{"compound": "RuO₃* → RuO₂* + O* on Ru(0001) precovered with 3.9 C/nm²", "system": "1.02 nm² cell", "method": "r2SCAN+rVV10//rev-vdW-DF2", "remark": "the same calculation in rev-vdW-DF2 missed its lab check on clean surfaces' barriers; the search may have missed a lower arrangement of the layer; any barrier to entering the layer is left out", "transition-state energy referenced to the vapour-phase reactant [eV]": -4.20}
{"compound": "MoF₆* → MoF₅* + F* on Mo(110) precovered with 5.3 H/nm²", "system": "1.12 nm² cell", "method": "RPBE//rev-vdW-DF2", "remark": "any barrier to entering the layer is left out; DFT didn't follow the whole path; the saddle is mainly another motion than the bond's breaking; further bonds break past the saddle", "transition-state energy referenced to the vapour-phase reactant [eV]": -0.79}
{"compound": "surface reaction *HCl → *Cl + *H on the Rh(111) surface already carrying 4.0 chlorine atoms per nm²", "system": "1.01 nm² cell", "method": "r2SCAN+rVV10//rev-vdW-DF2", "remark": "the same calculation in rev-vdW-DF2 missed its lab check on clean surfaces' barriers; any barrier to entering the layer is left out; the saddle is mainly another motion than the bond's breaking; the slab's lower magnetic state isn't used", "transition-state energy referenced to the vapour-phase reactant [eV]": -0.42}